Simulation summary

An ordered monolayer of the sulfonic acid C4H10O3S (R-SO3H → RSO3* + H*, R = butyl, H* on a surface anion) on bare MgO(100) surface (packing density 4.55 molecules/nm², 2 per supercell) was studied in rev-vdW-DF2 (remark: not checked against measurements), where its energy change per molecule on reaction of the gas with the uncoated surface (negative if energy is released) equals -2.17 eV and its energy change per unit area on reaction of the gas with the uncoated surface (negative if energy is released) equals -9.8 eV/nm².

An ordered monolayer of the thiol C11H22S (R-SH → RS* + ½ H2, R = undec-10-enyl) on bare Ag(111) (5.56 molecules per nm², 2 per cell) was studied in BEEF-vdW on rev-vdW-DF2 geometries (remark: not checked against measurements; without the metal adatoms that real thiolates bind), where its energy change per molecule on reaction of the gas with the uncoated surface (negative if energy is released) equals -0.70 eV.

Within BEEF-vdW on rev-vdW-DF2 geometries, an ordered monolayer of the phosphonic acid C7H9O3P (R-PO(OH)2 → RPO3H* + ½ H2, R = benzyl) on clean Al(111) (packing density 4.15 molecules/nm², 2 per supercell) (remark: not checked against measurements; a thicker slab binds a little more weakly) is found to have an energy change per molecule on reaction of the gas with the uncoated surface (negative if energy is released) of -2.38 eV.

Within r2SCAN+rVV10 on rev-vdW-DF2 geometries, an ordered monolayer of the phosphonic acid C4H11O3P (R-PO(OH)2 → RPO3H* + ½ H2, R = butyl) on bare Re(0001) (3.81 molecules per nm², 1 per cell) (remark: not checked against measurements) is found to have an energy change per molecule on reaction of the gas with the uncoated surface (negative if energy is released) of -2.75 eV and a work function of the bare surface of 5.18 eV.

Within r2SCAN+rVV10 on rev-vdW-DF2 geometries, an ordered monolayer of the thiol C6HF5S (R-SH → RS* + ½ H2, R = pentafluorophenyl) on clean Ta(110) (packing density 4.35 molecules/nm², 2 per supercell) (remark: not checked against measurements) is found to have an energy change per molecule on reaction of the gas with the uncoated surface (negative if energy is released) of -3.35 eV and a work function of the bare surface of 5.00 eV.

An ordered monolayer of the phosphonic acid C4H11O3P (R-PO(OH)2 → RPO3H* + ½ H2, R = butyl) on bare θ-TaN(0001), ending in Ta (3.84 molecules per nm², 2 per cell) was studied in rev-vdW-DF2 (remark: not checked against measurements; the uncoated surface has a lower, rebuilt form; a head's P has sunk onto the metal, so it's no plain phosphonate; a proton has passed between the heads, so the equation gives their average form), where its energy change per molecule on reaction of the gas with the uncoated surface (negative if energy is released) equals -3.60 eV and its energy change per unit area on reaction of the gas with the uncoated surface (negative if energy is released) equals -13.8 eV/nm².

Within r2SCAN+rVV10 on rev-vdW-DF2 geometries, an ordered monolayer of the carboxylic acid C7HF5O2 (R-COOH → RCOO* + H*, R = pentafluorophenyl, H* on a surface anion) on bare wurtzite ZnO(10-10) (3.98 molecules per nm², 2 per cell) (remark: not checked against measurements) is found to have an energy change per molecule on reaction of the gas with the uncoated surface (negative if energy is released) of -2.79 eV.

An ordered monolayer of the thiol C11H25NS (R-SH → RS* + ½ H2, R = 11-aminoundecyl) on clean Cu(100) (packing density 5.26 molecules/nm², 2 per supercell) was studied in BEEF-vdW on rev-vdW-DF2 geometries (remark: not checked against measurements; without the metal adatoms that real thiolates bind), where its energy change per molecule on reaction of the gas with the uncoated surface (negative if energy is released) equals -1.68 eV.

Within BEEF-vdW on rev-vdW-DF2 geometries, an ordered monolayer of the thiol C2H6S (R-SH → RS* + H*, R = ethyl, H* on a surface anion) on bare GaN(10-10) surface (packing density 4.06 molecules/nm², 2 per supercell) (remark: not checked against measurements) is found to have an energy change per molecule on reaction of the gas with the uncoated surface (negative if energy is released) of -2.53 eV.

An ordered monolayer of the thiol C12H10S (R-SH → RS* + H*, R = biphenyl-4-yl, H* on a surface anion) on bare AlN(10-10) surface (packing density 3.24 molecules/nm², 1 per supercell) was studied in rev-vdW-DF2 (remark: not checked against measurements), where its energy change per molecule on reaction of the gas with the uncoated surface (negative if energy is released) equals -3.75 eV and its energy change per unit area on reaction of the gas with the uncoated surface (negative if energy is released) equals -12.1 eV/nm².

An ordered monolayer of the carboxylic acid C13H26O2 (R-COOH → RCOO* + ½ H2, R = dodecyl) on bare Ni(111) (5.5 molecules per nm², 2 per cell) was studied in r2SCAN+rVV10 on rev-vdW-DF2 geometries (remark: not checked against measurements), where its energy change per molecule on reaction of the gas with the uncoated surface (negative if energy is released) equals -2.11 eV and its work function of the bare surface equals 5.02 eV.

Within rev-vdW-DF2, an ordered monolayer of the carboxylic acid C5H10O2 (R-COOH → RCOO* + ½ H2, R = butyl) on clean Ir(111) (packing density 3.93 molecules/nm², 1 per supercell) (remark: not checked against measurements; a thicker slab probably binds a little more strongly) is found to have an energy change per molecule on reaction of the gas with the uncoated surface (negative if energy is released) of -1.05 eV and an energy change per unit area on reaction of the gas with the uncoated surface (negative if energy is released) of -4.1 eV/nm².

An ordered monolayer of the carboxylic acid C11H5F17O2 (R-COOH → RCOO* + ½ H2, R = 1H,1H,2H,2H-perfluorodecyl) on clean Pt(111) (packing density 3.75 molecules/nm², 1 per supercell) was studied in BEEF-vdW on rev-vdW-DF2 geometries (remark: not checked against measurements), where its energy change per molecule on reaction of the gas with the uncoated surface (negative if energy is released) equals -0.64 eV and its work function of the bare surface equals 5.92 eV.

Within rev-vdW-DF2, an ordered monolayer of the carboxylic acid C5H10O2 (R-COOH → RCOO* + H*, R = butyl, H* on a surface anion) on bare tetragonal SrTiO3(001), SrO-ended (packing density 4.95 molecules/nm², 3 per supercell) (remark: not checked against measurements) is found to have an energy change per molecule on reaction of the gas with the uncoated surface (negative if energy is released) of -2.21 eV and an energy change per unit area on reaction of the gas with the uncoated surface (negative if energy is released) of -11.0 eV/nm².

An ordered monolayer of the alcohol C10H5F17O (R-OH → RO* + H*, R = 1H,1H,2H,2H-perfluorodecyl, H* on a surface anion) on pristine (110) surface of rutile TiO₂ (packing density 2.61 molecules/nm², 1 per supercell) was studied in rev-vdW-DF2 (remark: not checked against measurements; sensitive to the slab's thickness), where its energy change per molecule on reaction of the gas with the uncoated surface (negative if energy is released) equals -1.78 eV and its energy change per unit area on reaction of the gas with the uncoated surface (negative if energy is released) equals -4.7 eV/nm².

Within BEEF-vdW on rev-vdW-DF2 geometries, an ordered monolayer of the amine C6H7N (R-NH2 → RNH2*, R = phenyl) on bare tetragonal W2N(001), of the β-Mo2N type (3.64 molecules per nm², 2 per cell) (remark: not checked against measurements; the uncoated surface has a lower, rebuilt form; a ring has leant over, and binds through its carbons) is found to have an energy change per molecule on reaction of the gas with the uncoated surface (negative if energy is released) of -1.15 eV.

An ordered monolayer of the thiol C6H6S (R-SH → RS* + ½ H2, R = phenyl) on clean Ti(0001) (packing density 4.49 molecules/nm², 2 per supercell) was studied in BEEF-vdW on rev-vdW-DF2 geometries (remark: not checked against measurements; r2SCAN+rVV10's magnetism here may be an artefact; a ring has leant over, and binds through its carbons; without spin, though the layer may be magnetic), where its energy change per molecule on reaction of the gas with the uncoated surface (negative if energy is released) equals -2.85 eV.

An ordered monolayer of the carboxylic acid C13H26O2 (R-COOH → RCOO* + H*, R = dodecyl, H* on a surface anion) on clean β-Ga₂O₃(010) (packing density 1.46 molecules/nm², 1 per supercell) was studied in rev-vdW-DF2 (remark: not checked against measurements; the uncoated surface has a lower, rebuilt form), where its energy change per molecule on reaction of the gas with the uncoated surface (negative if energy is released) equals -4.02 eV and its energy change per unit area on reaction of the gas with the uncoated surface (negative if energy is released) equals -5.9 eV/nm².

An ordered monolayer of the carboxylic acid C5H10O2 (R-COOH → RCOO* + ½ H2, R = butyl) on clean Ru(10-10) (packing density 4.36 molecules/nm², 1 per supercell) was studied in optB88-vdW on rev-vdW-DF2 geometries (remark: not checked against measurements), where its energy change per molecule on reaction of the gas with the uncoated surface (negative if energy is released) equals -2.29 eV.

Within BEEF-vdW on rev-vdW-DF2 geometries, an ordered monolayer of the alkyne C12H5F17 (R-C≡CH → RCC* + ½ H2, R = 1H,1H,2H,2H-perfluorodecyl) on bare RuAl(110) surface (packing density 2.28 molecules/nm², 2 per supercell) (remark: not checked against measurements; r2SCAN+rVV10's magnetism here may be an artefact) is found to have an energy change per molecule on reaction of the gas with the uncoated surface (negative if energy is released) of -2.45 eV and a work function of the bare surface of 4.92 eV.

Within BEEF-vdW on rev-vdW-DF2 geometries, an ordered monolayer of the carboxylic acid C12H22O2 (R-COOH → RCOO* + ½ H2, R = undec-10-enyl) on bare TiN(100) surface (packing density 3.2 molecules/nm², 2 per supercell) (remark: not checked against measurements) is found to have an energy change per molecule on reaction of the gas with the uncoated surface (negative if energy is released) of -2.71 eV and a work function of the bare surface of 3.14 eV.

Within rev-vdW-DF2, an ordered monolayer of the aminosilane C10H12F5NSi (O-H* + R-SiMe2(NMe2) → O-SiMe2R* + HNMe2, R = pentafluorophenyl) on 4H-SiC(0001) with one OH on every top-layer Si atom (packing density 2.04 molecules/nm², 1 per supercell) (remark: not checked against measurements; on the hexagonally stacked one of this polytype's two terraces) is found to have an energy change per molecule on reaction of the gas with the uncoated surface (negative if energy is released) of -0.22 eV and an energy change per unit area on reaction of the gas with the uncoated surface (negative if energy is released) of -0.5 eV/nm².

An ordered monolayer of C6H6O (R-OH → RO* + ½ H2, R = phenyl) on clean Mo(110) (packing density 3.58 molecules/nm², 1 per supercell) was studied in optB88-vdW on rev-vdW-DF2 geometries (remark: not checked against measurements; a ring has leant over, and binds through its carbons), where its energy change per molecule on reaction of the gas with the uncoated surface (negative if energy is released) equals -1.98 eV.

An ordered monolayer of the carboxylic acid C11H5F17O2 (R-COOH → RCOO* + ½ H2, R = 1H,1H,2H,2H-perfluorodecyl) on bare WC(0001), ending in W (packing density 2.73 molecules/nm², 1 per supercell) was studied in optB88-vdW on rev-vdW-DF2 geometries (remark: not checked against measurements; a carboxylate has bent over, and binds through its carbon too), where its energy change per molecule on reaction of the gas with the uncoated surface (negative if energy is released) equals -2.98 eV.